First-principles data

a free-standing (100) film of 6 cation layers cut from antipolar orthorhombic (Pbca) Hf0.5Zr0.5O2 (indexed on a 10.0 × 5.2 × 5.1 Å cell, Hf and Zr in alternate planes, with 2 × (O added as a peroxide) on each face per 27 Å² cell) was studied in PBEsol on r²SCAN+rVV10 geometries (remark: not checked against measurements), where its γ_surf (mean of both faces, relative to the crystal and free O2 at 0 K) equals 1.88 J/m^2, its energy measured from the monoclinic (P21/c) bulk and a reservoir of free O2 at 0 K equals 558.6 meV per cation, its bulk energy of the parent phase with respect to monoclinic P21/c bulk equals 40.9 meV per cation and its magnitude of the vacuum-level step across the film equals 0.01 eV.